Simulation summary

amorphous InGaZnO4 of low density (5.53 g/cm³), O atom (bonded to 2 In and 1 Zn at 1.90 to 2.09 Å), defect-free, quenched sample 4 / r2SCAN with semicore states (remark: such values missed their lab check; a learned potential made the glass) / ¹⁷O quadrupolar coupling constant C_Q 2.56 MHz